Simulation summary

amorphous In-Ga-Zn oxide (In:Ga:Zn = 2:1:3), O atom (bonded to 2 Ga and 1 Zn; 3.93 Å from the defect) at interstitial H (charge -1; as H on metal; nearest metals Zn at 1.7 Å, Zn at 1.9 Å, Zn at 2.5 Å, Zn at 2.8 Å and Zn at 3.1 Å) by r2SCAN (remark: such values missed their lab check; a learned potential made the glass; usually not the lowest form at this charge; includes a lasting rearrangement of the glass) → quadrupole coupling C_Q of ¹⁷O 4.87 MHz, field-gradient asymmetry η 0.43
clean hexagonal La₂O₃(0001) slab, ordered monolayer of the amine C4H11N (R-NH2 → RNH2*, R = butyl), grafting density 2.99 molecules/nm², 2 per simulation cell by rev-vdW-DF2 (remark: not checked against measurements) → reaction energy per molecule (from the uncoated surface and the gas, negative if favourable) -0.99 eV, reaction energy per area (from the uncoated surface and the gas, negative if favourable) -3.0 eV/nm²
ordered In₀.₂₅Al₀.₇₅P (P4̄3m, #215), Sc replacing In (Sc_In), ordered alloy, elemental reference states for all atomic chemical potentials by rev-vdW-DF2 with HSE06 band edges (remark: not checked against measurements) → formation energy with Fermi level in mid gap -1.11 eV, most stable charge with Fermi level in mid gap 0.00 e
Mo₂C (Pbcn, #60), Sᵢ diffusion, S sitting on an C site, C displaced, lowest-diffusivity direction, parallel to [010] by r²SCAN+rVV10 + harmonic transition-state theory on rescaled r²SCAN geometries and vibrations (remark: not checked against measurements; the lowest interstitial has a host atom off its site, which may take a high barrier to reach; in the undisturbed crystal it would dissolve less, bind to vacancies more strongly and perhaps move faster; one saddle of the network is mostly a move of host atoms, with an assumed prefactor; most of the impurity would be trapped at vacancies, so a measured diffusivity would be lower; reaching this path from the most stable site may cost more) → log10 of the diffusivity in m²/s (100 °C) -41.3, log10 of the diffusivity in m²/s (400 °C) -26.0, log10 of the diffusivity in m²/s (800 °C) -18.9, activation energy of diffusion (Arrhenius slope at 400 °C) 2.53 eV, log10 of the diffusion prefactor D0 in m²/s (400 °C) -7.0
amorphous InGaZnO_x (In/Ga/Zn molar ratio 1/2/1), Ga atom (bonded to 5 O; 2.41 Å from the defect) at interstitial H (charge -1; as a hydroxyl; nearest metals Ga at 2.4 Å, Ga at 2.4 Å, In at 2.8 Å, Ga at 2.9 Å and Ga at 3.0 Å) by r2SCAN (remark: such values missed their lab check; a learned potential made the glass; it may ionize in a larger cell; metals trap two of the electrons, and in HSE06 such forms are almost never as stable as charge +1; includes a lasting rearrangement of the glass) → quadrupole coupling C_Q of ⁷¹Ga 26.0 MHz, field-gradient asymmetry η 0.76
ordered Hf₀.₅Zr₀.₅O₂ (Pc, #7), Al-Al pair (Al_Hf–Al_Hf), polar orthorhombic phase, Hf and Zr in alternate (001) planes, charge -1, spin 1/2, about C1 symmetry, nucleus: O with 1 Al at 2.03 Å, 1 Hf at 2.05 Å, 1 Zr at 2.18 Å and 1 O at 2.24 Å, 2.24 Å from the atom with the most spin by PBEsol on HSE06 geometries (remark: this charge is never the stable one) → isotropic ¹⁷O hyperfine coupling a -49.0 MHz, axial ¹⁷O hyperfine coupling b (A∥ = a + 2b) -43.5 MHz, quadrupole coupling eQVzz/h of ¹⁷O -3.39 MHz, net spin on the atom (in its Voronoi cell) 0.277 electrons
Al₃Ti (I4/mmm, #139), suspended 1.58 nm diameter [100]-oriented nanowire, D0₂₂ structure, 48 atoms per repeat, Al₃₆Ti₁₂ by r2SCAN (remark: not checked against measurements; magnetic here, unlike the bulk, perhaps spuriously) → excess energy over the bulk crystal (0 K) 0.530 eV/atom, excess energy per nominal surface area (0 K) 2.15 J/m²
B4 ZnO, Niᵢ diffusion, path: the lowest for long-range travel within one plane, charge +2 by r2SCAN (remark: a rival form or path lies close; the supercell may bias an open shell's anisotropy; not checked against measurements) → lowest principal value of the saddle's elastic dipole less the ground state's orientation average (positive if it expands the crystal) 3.9 eV, middle principal value of the saddle's elastic dipole less the ground state's orientation average (positive if it expands the crystal) 6.0 eV, highest principal value of the saddle's elastic dipole less the ground state's orientation average (positive if it expands the crystal) 7.1 eV
diamond-cubic Ge (Fd-3m), Bi on Ge's site next to P on Ge's site, net spin 1 μB at charge +1 and 0 μB at charge 0 by r2SCAN (remark: one charge is never the lowest (negative U); it has rearranged away from the named sites) → mass-weighted displacement ΔQ between the charge states (+1/0) 6.67 amu^½ Å, largest displacement of an atom between the charge states (+1/0) 0.79 Å
B3 AlP, Mg at an interstitial site (Mgᵢ), defect charge of +2 by r²SCAN + T-matrix (remark: not checked against measurements; the defect's scattering is probably a little low; a charged defect's resonance can depend on the cell's size) → lowest resonant phonon-scattering frequency (sharp or broad, from the scattering phase shifts) 6.4 THz
AlN (space group P63mc) doped with 1.3×10²¹ cm⁻³ Bi (2.78% of the N sublattice), periodic charge-neutral doping, pristine r2SCAN lattice constants, SOC not included by LAK on r²SCAN geometries (remark: not checked against measurements) → calculated mean energy of the Bi p level in the gap (above the valence band edge) 2.07 eV, calculated bottom of the Bi p level in the gap (above the valence band edge) 1.83 eV, calculated top of the Bi p level in the gap (above the valence band edge) 2.46 eV, filling of the Bi p level in the gap 100 %, share on Bi of the Bi p level in the gap 45 %
clean (1̄11) surface of monoclinic HfO₂, one impact of a neutral 50 eV Ar atom, off-normal angle 75°, line of incidence missing Hf at 0.9 Å below the top by 1.67 Å and O at 0.4 Å below the top by 1.94 Å, substrate at 0 K, z measured downward from the highest host atom, z < 0 above by r²SCAN molecular dynamics (remark: one trajectory, not a mean) → distance from the projectile to its nearest atom (at 0.8 fs) 3.78 Å, distance from the projectile to its nearest atom (at 5 fs) 3.71 Å, distance from the projectile to its nearest atom (at 9.2 fs) 3.43 Å, distance from the projectile to its nearest atom (at 13.4 fs) 3.10 Å, distance from the projectile to its nearest atom (at 17.6 fs) 2.88 Å, distance from the projectile to its nearest atom (at 21.7 fs) 2.81 Å
wurtzite GaN (P63mc), Fe on Ga's site next to Ge on Ga's site, charge +1, spin 5/2, about Cs symmetry, nucleus: Ge with 4 N at 1.88 Å, part of the defect, 3.2 Å from the atom with the most spin by PBEsol on HSE06 geometries → quadrupole coupling eQVzz/h of ⁷³Ge -2.45 MHz, net spin on the atom (in its Voronoi cell) 0.012 electrons
low-density amorphous InGaZnO₄ (5.53 g/cm³), O atom (neighbours Ga at 2.01 Å (which has 5 O), In at 2.15 Å (7 O), In at 2.16 Å (5 O), In at 2.49 Å (4 O); 4.29 Å from the defect) at an O vacancy holding one H (charge 0; as H on metal; the missing O was bonded to 1 In, 1 Ga and 1 Zn; nearest metals Ga at 1.7 Å, Zn at 2.2 Å, In at 2.3 Å, Ga at 2.8 Å and Ga at 3.3 Å) by HSE06 on r²SCAN geometries (remark: not checked against measurements; a learned potential made the glass; it may ionize in a larger cell; this form is never the stable one in HSE06) → isotropic ¹⁷O hyperfine coupling -85.0 MHz, principal ¹⁷O hyperfine value (smallest in size) -77.0 MHz, principal ¹⁷O hyperfine value (middle in size) -77.0 MHz, principal ¹⁷O hyperfine value (largest in size) -101 MHz
Ru(dmbd)(CO)₃* → Ru(CH₃C(CH)C(CH₂)CH₃)(CO)₃* + H* on Ru(0001) with 7.5 CO nm⁻² preadsorbed, 1.59 nm² cell, dmbd: 2,3-dimethylbutadiene by harmonic transition-state theory on optB88-vdW//rev-vdW-DF2 (remark: the same calculation in rev-vdW-DF2 missed its lab check on clean surfaces' barriers; the barrier may be too high, as the path starts above the reactants' lowest state; only an estimate, as no saddle converged; may be too fast, as any rise to the separated fragments isn't counted) → log10 of the forward rate constant in s⁻¹ (200 °C) 3.2, log10 of the forward rate constant in s⁻¹ (300 °C) 5.0, log10 of the forward rate constant in s⁻¹ (400 °C) 6.3, log10 of the reaction probability per collision from the gas (300 °C, if the layer doesn't block it) 0.0
TaN (P-6m2), Fe migration by the vacancy mechanism, on N's site, paired with a vacancy of N by r2SCAN (remark: not checked against measurements; may not be converged with the cell's size) → solute-vacancy binding energy (positive if they attract) 2.67 eV